Task: estimate the r2SCAN+rVV10 shifted to the HSE06 gap result for CsK3Tl2Br6 (C2/m, monoclinic).
Answer: long-wavelength limit of the optical refractive index n_∞ 1.80, high-frequency dielectric constant 3.23, refractive index at a wavelength of 589 nm 1.84, zero-frequency electronic birefringence Δn(0) 0.015, birefringence at a wavelength of 589 nm 0.017 and V_d 24

Task: estimate the r2SCAN meta-GGA result for MgRh2Se4 (Fd-3m).
Answer: stiffness matrix element C11 118 GPa, stiffness matrix element C12 73.7 GPa and stiffness matrix element C44 40.0 GPa

Task: estimate the r2SCAN meta-GGA result for CaNi2Rh3 (P6/mmm).
Answer: Ni–Rh nearest-neighbor distance 2.49 Å and Ca–Ni nearest-neighbor distance 3.00 Å

Q: What does r2SCAN+rVV10 give for PdIBr (P21/c, monoclinic)?
A: The ΔH_f is -0.34 eV atom⁻¹.

Task: estimate the r2SCAN shifted to the HSE06 gap result for CaZnAs (C2/m, monoclinic).
Answer: n(589 nm) nearly ⊥ bc 4.57, refractive index (589 nm, 7° from c) 4.30 and n_b(589 nm) 4.65

Task: estimate the r2SCAN meta-GGA result for CsPaTeO6 (Imma, orthorhombic).
Answer: ratio of bulk modulus to shear modulus 1.64, longitudinal speed of sound 5.34 km/s, shear-wave speed c_s 3.10 km/s, v_m 3.44 km/s, Debye temperature 392 K and κ_L,min 0.94 W m⁻¹ K⁻¹

Q: What does r2SCAN meta-GGA give for La4CoRu3Si4 (P-4m2, tetragonal)?
A: The average La Bader charge is 1.24 e, the average Co Bader charge is -0.44 e, the average Ru Bader charge is -1.05 e and the average Si Bader charge is -0.34 e.

Q: What does r2SCAN+rVV10 give for Ba4BiSe2 (I41/amd)?
A: The ΔH_f is -1.70 eV atom⁻¹.